DFT results

Task: estimate the hybrid DFT (HSE06) result for a vacancy of Ga in β-Ga2O3 [C2/m] (charge -1, spin 1, on the Ga site with 4 O at a mean 1.84 Å, about C2h symmetry).
Answer: net spin magnetization summed over all Ga sites -0.03 electrons and net spin magnetization summed over all O sites 2.03 electrons

Task: estimate the hybrid DFT (HSE06) result for Sb incorporated on the Ga sublattice (SbGa) in InGaZnO<sub>4</sub> [P2/m, #10] (Ga and Zn arranged in rows, +1 charge state, total spin 1/2, symmetry close to Cs) (remark: this charge is never the stable one).
Answer: net spin magnetization summed over all Ga sites 0.04 electrons, net spin magnetization summed over all In sites 0.01 electrons, net spin magnetization summed over all O sites 0.61 electrons, net spin magnetization summed over all Sb sites 0.29 electrons and net spin magnetization summed over all Zn sites 0.04 electrons